[transition-state theory on rev-vdW-DF2//r2SCAN+rVV10] amorphous HfO2 with 6.7 OH per nm², reaction [C2H2N3]* + HfCp(NMe2)3 → NMe2* + [C2H2N3]Hf(C5H5)(NMe2)2* (HfCp(NMe2)3 = (cyclopentadienyl)tris(dimethylamido)hafnium) at a full inhibitor layer of 1,2,4-triazole (bound by triazole + OH* → C2H2N3* + H2O; 4.2 per nm²), 1.19 nm² cell, gas at 10 Pa (remark: not checked against measurements; an unconfirmed saddle; one patch of a glass that a learned potential made; with estimated vibrations): Arrhenius activation energy of the surface reaction starting from the adsorbed state at 250 °C = 2.05 eV, log10(k/s⁻¹) from the adsorbed state at 250 °C = -6.6, common logarithm of the rate coefficient for the reverse process (per second) at 250 °C = -2.1, log10 of the one-way (forward) rate per site in s⁻¹ at 250 °C, with no reverse reaction = -19.7
[transition-state theory on optB88-vdW//r2SCAN+rVV10] bare TiN(100), reaction [C4H9S]* + WOCl4 → Cl* + [C4H9S]WOCl3* at a full inhibitor layer of butanethiol (bound by BuSH → C4H9S* + ½ H2; 5.6 per nm²), less one molecule per cell,, 1.78 nm² cell, gas at 10 Pa (remark: not checked against measurements; from a constrained structure, not a true saddle; other bonds change too; the adsorbed precursor is ionized, so this holds only at about one per cell; the reference layer relaxed to a lower form; the top may be a constrained point on the way into the layer; with estimated vibrations): Arrhenius activation energy of the surface reaction starting from the adsorbed state at 400 °C = 0.62 eV, log10(k/s⁻¹) from the adsorbed state at 400 °C = 7.5, log10 of the one-way (forward) rate per site in s⁻¹ at 400 °C, with no reverse reaction = 1.6
[transition-state theory on optB88-vdW//r2SCAN+rVV10] amorphous SiO2 with 4.1 OH/nm², reaction Mo(CO)6 → Mo(CO)5* + CO at a full inhibitor layer of (dimethylamino)dimethyl(octyl)silane (bound by SiMe2(nOct)(NMe2) + H* → SiC10H23* + C2H7N; 2.8 per nm²), 1.45 nm² cell, gas at 10 Pa (remark: not checked against measurements; a higher saddle may lie on the way; an unconfirmed saddle; one patch of a glass that a learned potential made; the slab has a lower form; with estimated vibrations): Arrhenius activation energy of the surface reaction starting from the adsorbed state at 250 °C = 2.91 eV, log10(k/s⁻¹) from the adsorbed state at 250 °C = -15.9, common logarithm of the rate coefficient for the reverse process (per second) at 250 °C = 11.2, log10 of the fraction of impinging molecules that react at 250 °C = -24.0
[transition-state theory on r2SCAN+rVV10] Cu (111), bare, reaction Ru(EtCp)(dmpd) → C14H19Ru* + H* (by C-H scission; Ru(EtCp)(dmpd) = (2,4-dimethylpentadienyl)(ethylcyclopentadienyl)ruthenium) at a full inhibitor layer of 3-hexyne (bound by hexyne → C6H9* + ½ H2; 2.7 per nm²), 1.48 nm² cell, gas at 10 Pa (remark: not checked against measurements; an unconfirmed saddle; the inhibitors move aside, over an unknown barrier; with estimated vibrations): Arrhenius activation energy of the surface reaction starting from the adsorbed state at 250 °C = 1.65 eV, log10 of the pre-exponential factor for the reaction from the adsorbed state in s⁻¹ at 250 °C = 14.1, log10(k/s⁻¹) from the adsorbed state at 250 °C = -1.9, log10 of the fraction of impinging molecules that react at 250 °C = -15.6